{"compound": "adsorbate-free W (110) facet", "system": "Cl atom (bonded to 3 W of the surface) of reacted SiMe3Cl (split into C3H9Si (on W) and Cl (on W)), θ = 0.88 nm⁻²", "method": "RPBE ΔSCF on r2SCAN+rVV10 geometries", "remark": "its lab check passed, but had no case like this; other products may be lower", "Cl 2p3/2 binding energy (referenced to the Fermi level, calibrated to one measured line) [eV]": 199.67}
{"compound": "H2SO4-induced splitting of Ge(OH)3-OGe(OH)3 (GeO2 model cluster) at its Ge–O bond under aqueous conditions", "system": "3 more waters included explicitly, 1 mol dm⁻³ etchant with its components already associated, proceeds associatively", "method": "ωB97M-V/C-PCM//B3LYP-D4", "remark": "this method missed its lab check; in ωB97M-V/SMD it lies below a neighboring minimum, so is no barrier from that side", "Gibbs free energy of the second transition state (H transfer) relative to the separated reactants at 25 °C [kJ mol⁻¹]": 19.9, "Gibbs free energy change at 25 °C from the isolated reactants to the third transition state (transfer of hydrogen) [kJ mol⁻¹]": 22.3, "G_rel of the 4th TS (Ge–O bond-breaking step, 25 °C, separated reactants as reference) [kJ mol⁻¹]": 19.7}
{"compound": "the reaction CHNH2* → CNH2* + H* on Cu(111)", "method": "optB88-vdW//rev-vdW-DF2", "remark": "the same calculation in rev-vdW-DF2 missed its lab check", "activation energy (Ea) relative to the adsorbed reactant state [eV]": 0.90}
{"compound": "(101) surface of α-cristobalite SiO2 with a single-silanol density of 4.9 nm⁻²", "system": "surface O atom (bonded to Si, and to W of the adsorbate; 0.4 Å below the adsorbate-free surface's top heavy atom) beside the adsorbed product of the step O-W(NtBu)2(NMe2)* + H2O → O-W(NtBu)2(OH)* + HNMe2 (earlier: W(NtBu)2(NMe2)2 binds at O-H and loses NMe2 as HNMe2), θ = 0.61 nm⁻²", "method": "r2SCAN+rVV10", "remark": "the product may have lower forms", "internuclear distance of the oxygen-silicon bond [Å]": 1.61, "O–W(ads) bond length [Å]": 1.89}
{"compound": "chlorine-covered germanium (110) surface", "system": "reaction GeH4(g) + Cl* → GeH3* + HCl(g) (exchange with a surface group; the two bonds swap partners) at a surface Ge atom, 1.36 nm² simulation cell", "method": "rev-vdW-DF2//r2SCAN+rVV10", "remark": "not checked against measurements; includes the strain of a crowded layer", "activation energy from the adsorbed state [eV]": 2.25, "ΔE‡ measured from the infinitely separated reactants [eV]": 1.99}
{"compound": "NH2NH* dissociation to NH2N* + H* at the (111) surface of rhodium", "method": "optB88-vdW//rev-vdW-DF2", "remark": "not checked against measurements", "ΔE of reaction with adsorbates at infinite separation [eV]": -0.01}
{"compound": "(0001)-oriented α-Al2O3 with a hydroxylated surface, 15.3 bridge-bonded OH per nm²", "system": "reaction O-H* + SiMe2(NMe2)2 → O-SiMe2(NMe2)* + HNMe2 (first ligand exchange), 1.37 nm² simulation cell", "method": "r2SCAN+rVV10", "remark": "this method missed its lab check on barriers", "activation energy from the adsorbed state [eV]": 1.90, "ΔE‡ measured from the infinitely separated reactants [eV]": 1.07, "backward barrier from the adsorbed products [eV]": 2.50, "Ea,overall incl. desorption (largest energy increase from any state to a later one) [eV]": 1.90}
{"compound": "hydrogenated amorphous silicon carbonitride (SiCN:H) with 39% H (modelled as Si36N22C28H54)", "system": "reaction Si-CH3 + HCl → Si-Cl + CH4 of one molecule with one Si-CH3 bond, at one 1.86 Å bond picked as typical, with the attacked Si bonded to 2 N and 2 C, and the leaving C to 3 H and 1 Si at angles of 110°, 110° and 113° to the bond", "method": "r2SCAN+rVV10", "remark": "this method missed its lab check on reaction energies; the glass is a bond-switching model", "ΔrG at 25 °C and gas partial pressures of 1 bar each, with the by-product released as a gas [eV]": -1.20, "ΔrG at 400 °C and gas partial pressures of 1 bar each, with the by-product released as a gas [eV]": -1.16, "ΔrG at 900 °C and gas partial pressures of 1 bar each, with the by-product released as a gas [eV]": -1.08}
{"compound": "first transition state in the aqueous cleavage of the Si-H bond of Si(GeH3)(OH)2-H (a cluster model of SiGe) by HF2⁻", "system": "3 further explicit waters, etchant at 1 mol/L, associative path; at this point: Si-F forms and 2 H transfers", "method": "B3LYP-D4/C-PCM", "Si–H distance to the leaving group [Å]": 1.475, "imaginary frequency magnitude [cm-1]": 132, "incipient Si–F bond length [Å]": 2.231, "entering group–reaction centre–leaving group angle [deg]": 77}
{"compound": "LaAuBi2", "space_group": "P4/nmm", "system": "r2SCAN structure", "method": "LAK", "remark": "without dispersion, so weakly bound layers or chains may lie too far apart", "a-axis ρ₀λ figure of merit in the constant-mean-free-path approximation [×10⁻¹⁶ Ω m²]": 18.2, "ρ₀λ product along c (constant mean free path approximation) [×10⁻¹⁶ Ω m²]": 36.8, "ρλ product (constant mean free path, from the direction-averaged conductivity) [×10⁻¹⁶ Ω m²]": 21.9}
{"compound": "low-density amorphous structure of InGaZnO4 at 5.53 grams per cubic centimetre", "system": "O atom (bonded to 1 In, 1 Ga and 2 Zn; 3.17 Å from the defect) at an O vacancy (charge 0; the missing O was bonded to 2 In, 1 Ga and 1 Zn; nearest metals Zn at 1.5 Å, Ga at 1.6 Å, In at 2.3 Å, In at 2.6 Å and Zn at 3.8 Å)", "method": "DFT-r2SCAN", "remark": "not checked against measurements; a learned potential made the glass; with the core hole its sign may differ", "initial-state O 1s core-level shift (CLS) from the mean O binding energy in the defect-free film [eV]": 0.04, "O 1s binding energy shift without final-state effects, relative to the same atom in the absence of the defect [eV]": -0.16}
{"compound": "α-AlF3(01-12) with one added AlF3 unit", "system": "ligand transfer F* + SiCl4 → Cl* + SiFCl3, which hands Cl to the added Al atom (originally bonded to 5 F; already with 1 Cl in place of as many F), 1.92 nm² cell", "method": "ωB97M-V//r2SCAN+rVV10", "remark": "not checked against measurements", "initial-state adsorption energy E_ads (negative values indicate binding) [eV]": -0.62, "overall reaction energy, separated reactants to separated products [eV]": 0.00, "ΔE from separated reactants to adsorbed products, prior to desorption [eV]": -1.04, "desorption energy of the volatile product [eV]": 1.04}